Computed values

Q: What does r2SCAN+rVV10 give for a (100)-oriented surface of LuCoH₃ in No. 63 (3.5 Å slab)?
A: The magnetic moment per atom is 0.20 μB/atom.

Task: estimate the HSE06 result for a (110)-oriented surface of HfMnIrRh in No. 216 (6.6 Å slab).
Answer: magnetic moment per atom 1.18 μB/atom

Q: What does BEEF-vdW give for a (10-10) thin film of Mn₂Ge (thickness t ≈ 14 Å)?
A: The magnetic moment per atom is 1.60 μB/atom.

Q: What does LDA give for a (010)-oriented surface of CoFe in No. 67 (4.0 Å slab)?
A: The magnetic moment per atom is 2.20 μB/atom.

Task: estimate the LDA result for MgPt₄Ni₄ in No. 139.
Answer: magnetic moment per atom 0.10 μB/atom

Q: What does PBEsol give for a (11-20)-oriented surface of Fe₆Co in No. 148 (10.5 Å slab)?
A: The magnetic moment per atom is 2.39 μB/atom.

Q: What does LDA give for a (001)-oriented surface of Pt₄NiCu₄ in No. 139 (5.5 Å slab)?
A: The magnetic moment per atom is 0.05 μB/atom.

Task: estimate the HSEsol result for RhNi₃ in No. 221.
Answer: magnetic moment per atom 1.03 μB/atom

Q: What does mBEEF give for a (010) thin film of MgNi₅ (approx. thickness 11 Å, Pd instead of the outermost Ni)?
A: The magnetic moment per atom is 0.32 μB/atom.

Q: What does r2SCAN+D3(BJ)-ATM give for a (100)-oriented surface of Rb₄IrO₄ in No. 87 (12.2 Å slab) (remark: not the ground state)?
A: The magnetic moment per atom is 0.33 μB/atom.

Q: What does r²SCAN give for a (110)-oriented surface of CrPt₅ in No. 123 (7.7 Å slab) (remark: doubtful: the cells may differ in a second way, such as a distortion that only some of them made, so their differences needn't come from the stated change)?
A: The magnetic moment per atom is 0.48 μB/atom.

Task: estimate the PBEsol result for a (110)-oriented surface of MnRu₅Al₄ in No. 123 (4.2 Å slab).
Answer: magnetic moment per atom 0.37 μB/atom

Task: estimate the HSE06 result for FeCo₅ in No. 65.
Answer: magnetic moment per atom 2.07 μB/atom

Task: estimate the LDA result for the (11-20) surface of CoPdNi3 in R3m (7.6 Å film).
Answer: magnetic moment per atom 0.83 μB/atom

Task: estimate the r2SCAN+D3(BJ) result for ZrV₂SnSe₈ in No. 5.
Answer: magnetic moment per atom 0.18 μB/atom

Task: estimate the PBEsol result for MnCo in No. 221.
Answer: magnetic moment per atom 2.00 μB/atom